DFT results

When CsCl-type rubidium hydride is calculated with DD-RSH-CAM with spin-orbit coupling, the calculated excess of the least direct gap over the band gap by DD-RSH-CAM is 0.96 eV.
When BiSr$_{2}$Cs$_{2}$As (P4mm, No. 99) is calculated with DD-RSH-CAM with spin-orbit coupling, the calculated excess of the least direct gap over the band gap by DD-RSH-CAM is 0.00 eV.
We ran DD-RSH-CAM with spin-orbit coupling on NaSbSe$_{2}$ (Cc, No. 9) and found that its calculated excess of the least direct gap over the band gap by DD-RSH-CAM is 0.10 eV.
We ran DD-RSH-CAM with spin-orbit coupling on CdCs$_{2}$I$_{2}$Cl$_{2}$ (I4/mmm, No. 139) and found that its calculated excess of the least direct gap over the band gap by DD-RSH-CAM is 0.00 eV.
We ran DD-RSH-CAM with spin-orbit coupling on CaKICl$_{2}$ (Cmcm, No. 63) and found that its calculated excess of the least direct gap over the band gap by DD-RSH-CAM is 0.00 eV.
We ran DD-RSH-CAM with spin-orbit coupling on SnBa$_{3}$S$_{4}$ (R3m, No. 160) and found that its calculated excess of the least direct gap over the band gap by DD-RSH-CAM is 0.02 eV.
We ran DD-RSH-CAM with spin-orbit coupling on fresnoite (TiBa$_{2}$Si$_{2}$O$_{8}$) and found that its calculated excess of the least direct gap over the band gap by DD-RSH-CAM is 0.05 eV.
We ran DD-RSH-CAM with spin-orbit coupling on La4(BH4)2(BO3)3(OH) (C2) and found that its calculated excess of the least direct gap over the band gap by DD-RSH-CAM is 0.27 eV.
We ran DD-RSH-CAM with spin-orbit coupling on In3I2Cl (C2/m) and found that its calculated excess of the least direct gap over the band gap by DD-RSH-CAM is 0.00 eV.
We ran DD-RSH-CAM on CaMg5P4 (P-3m1) and found that its calculated excess of the least direct gap over the band gap by DD-RSH-CAM is 0.76 eV.
When RbNa3TiS4 (R3m) is calculated with DD-RSH-CAM with spin-orbit coupling, the calculated excess of the least direct gap over the band gap by DD-RSH-CAM is 0.15 eV.
We ran DD-RSH-CAM with spin-orbit coupling on LiGaO2 (Pna21) and found that its calculated excess of the least direct gap over the band gap by DD-RSH-CAM is 0.00 eV.
When Ag$_{2}$LiCs$_{3}$Te$_{3}$ (P3m1, No. 156) is calculated with DD-RSH-CAM with spin-orbit coupling, the calculated excess of the least direct gap over the band gap by DD-RSH-CAM is 0.00 eV.
When AuCsF$_{3}$ (I4/mmm, No. 139) is calculated with DD-RSH-CAM with spin-orbit coupling, the calculated excess of the least direct gap over the band gap by DD-RSH-CAM is 0.02 eV.
We ran DD-RSH-CAM with spin-orbit coupling on SrAlSiH (P3m1) and found that its calculated excess of the least direct gap over the band gap by DD-RSH-CAM is 0.59 eV.
When ZnHfB$_{2}$O$_{6}$ (R-3, No. 148) is calculated with DD-RSH-CAM with spin-orbit coupling, the calculated excess of the least direct gap over the band gap by DD-RSH-CAM is 0.12 eV.
When rubidium hydrogen sulfide (P4/nmm, No. 129) is calculated with DD-RSH-CAM with spin-orbit coupling, the calculated excess of the least direct gap over the band gap by DD-RSH-CAM is 0.31 eV.
When TlAsO$_{3}$ (R-3, No. 148) is calculated with DD-RSH-CAM with spin-orbit coupling, the calculated excess of the least direct gap over the band gap by DD-RSH-CAM is 0.09 eV.
When Ga$_{3}$S$_{4}$ (Pnnm, No. 58) is calculated with DD-RSH-CAM with spin-orbit coupling, the calculated excess of the least direct gap over the band gap by DD-RSH-CAM is 0.00 eV.
When AgLiBr$_{2}$ (I4$_{1}$/amd, No. 141) is calculated with DD-RSH-CAM with spin-orbit coupling, the calculated excess of the least direct gap over the band gap by DD-RSH-CAM is 1.37 eV.
When Cs2NaGaAs2 (Ibam) is calculated with DD-RSH-CAM with spin-orbit coupling, the calculated excess of the least direct gap over the band gap by DD-RSH-CAM is 0.06 eV.
When LiNaS (P4/nmm, No. 129) is calculated with DD-RSH-CAM, the calculated excess of the least direct gap over the band gap by DD-RSH-CAM is 0.00 eV.
When VThN$_{3}$ (R3c, No. 161) is calculated with DD-RSH-CAM with spin-orbit coupling, the calculated excess of the least direct gap over the band gap by DD-RSH-CAM is 0.08 eV.
When tetragonal bismuth oxide iodide (P4/nmm, No. 129) is calculated with DD-RSH-CAM with spin-orbit coupling, the calculated excess of the least direct gap over the band gap by DD-RSH-CAM is 0.08 eV.
We ran DD-RSH-CAM with spin-orbit coupling on cesium hexaiodotellurate (Fm-3m, No. 225) and found that its calculated excess of the least direct gap over the band gap by DD-RSH-CAM is 0.28 eV.
When ZnBa$_{2}$Se$_{3}$ (Pnma, No. 62) is calculated with DD-RSH-CAM with spin-orbit coupling, the calculated excess of the least direct gap over the band gap by DD-RSH-CAM is 0.00 eV.
When AlInS$_{3}$ (Cc, No. 9) is calculated with DD-RSH-CAM with spin-orbit coupling, the calculated excess of the least direct gap over the band gap by DD-RSH-CAM is 0.00 eV.
We ran DD-RSH-CAM with spin-orbit coupling on InTeCl (P21/c) and found that its calculated excess of the least direct gap over the band gap by DD-RSH-CAM is 0.00 eV.
When TiBa$_{2}$PoO$_{6}$ (R-3, No. 148) is calculated with DD-RSH-CAM with spin-orbit coupling, the calculated excess of the least direct gap over the band gap by DD-RSH-CAM is 0.00 eV.
We ran DD-RSH-CAM with spin-orbit coupling on Ga$_{2}$MgTe$_{4}$ (P-42m, No. 111) and found that its calculated excess of the least direct gap over the band gap by DD-RSH-CAM is 0.00 eV.
We ran DD-RSH-CAM with spin-orbit coupling on InNaTe$_{2}$ (I-42d, No. 122) and found that its calculated excess of the least direct gap over the band gap by DD-RSH-CAM is 0.00 eV.
We ran DD-RSH-CAM with spin-orbit coupling on Sn$_{2}$TeI$_{2}$ (R-3m, No. 166) and found that its calculated excess of the least direct gap over the band gap by DD-RSH-CAM is 0.00 eV.